Computed values

Crystal & Space group & Case & Functional & Theoretical bandgap [eV] & experimental value \\
\hline
tetragonal AgGaS2 & - & (110) surface plane, film 6.1 angstroms in thickness & PBE0@PBE & 3.66 & bulk AgGaS2 (I-42d): band gap = 2.62 eV (298 K) \\
Au2CuIn3Ni6 & Pmm2 & - & r2SCAN meta-GGA & 0.00 & - \\